DFT results

Tl2UPuBr8 [P2/m] / r2SCAN+U / shortest Pu–Br bond length 2.82 Å / shortest U–Br bond length 2.87 Å / shortest Tl–Br bond length 3.25 Å
CdZnTe₂ [P3m1] / r2SCAN+rVV10 / elastic constant C11 68.5 GPa / elastic constant C12 35.2 GPa / elastic constant C13 29.1 GPa / elastic constant C33 89.5 GPa / elastic constant C44 14.4 GPa / elastic constant C14 0.4 GPa
Fr₅HBr₄ [I4/mmm] / r2SCAN+rVV10 / convex hull distance ΔE_hull 66 meV per atom / volumetric mass density 4.99 g/cm³ / DFT+SOC formation energy -1.574 eV/atom
Y₃Au₄Zn₂ [Amm2] / r2SCAN / elastic constant C11 115 GPa / elastic constant C12 85.6 GPa / elastic constant C13 86.1 GPa / elastic constant C22 141 GPa / elastic constant C23 75.7 GPa / elastic constant C33 138 GPa
CaScMgPt₂ [I4̄m2] / r2SCAN / V/N 21.4 A^3/atom
Rb₄CuCd₃F₁₂ [I4/mmm] / r2SCAN+U / Bader partial charge averaged over Rb sites 0.91 e / Bader partial charge averaged over Cu sites 1.46 e / Bader partial charge averaged over Cd sites 1.49 e / Bader partial charge averaged over F sites -0.80 e
Li6Au5Cd [Immm] / r2SCAN / Re(ε) at 633 nm -23 / dielectric loss factor ε″ at 633 nm wavelength 18
HgBeSe₂ [Pna2₁] / r2SCAN / bulk/shear modulus ratio 2.19 / longitudinal speed of sound 3.86 km/s / transverse wave speed c_T 2.06 km/s / average elastic wave velocity v_m 2.30 km/s / Debye temperature 243 K / κ_ph,min 0.56 W/(m K)
Sn₂Se₃ [Pnma] / r2SCAN+rVV10 / E_form -0.43 eV/atom
RbLi₂(OH)₃ [P2₁/m] / r2SCAN / V/N 10.1 A^3/atom
CsKEu2I6 [Amm2] / r2SCAN+rVV10 / shortest Eu–I bond length 3.17 Å / shortest K–I bond length 3.72 Å / shortest Cs–I bond length 3.83 Å
CaEu₂(BO₃)₂ [C2/m] / HSE06 / theoretical direct band gap 2.15 eV
PbTcF₆ [C2/m] / r2SCAN / CBM effective mass 45.00 m₀
NaYO₂ [R3̄m] / r2SCAN / CBM effective mass 0.88 m₀
HfMoCr₄ [F4̄3m] / r2SCAN / free-carrier plasma frequency 3.99 eV / square root of the mean-square Fermi velocity 3.05 ×10⁵ m/s / product of electrical resistivity ρ and carrier mean free path λ 10.2 ×10⁻¹⁶ Ω m²
Hf₃Ir₂Ga₃ [P6̄2m] / r2SCAN / unscreened free-electron (Drude) plasma energy 3.66 eV / lowest principal unscreened plasma frequency 2.85 eV / first (lowest) plasmon energy 17.70 eV / −ε_1/ε_2 at 633 nm 0.02 / α_s (opaque sample) 39 % / luminous transmittance of a 10 nm thick film 21 %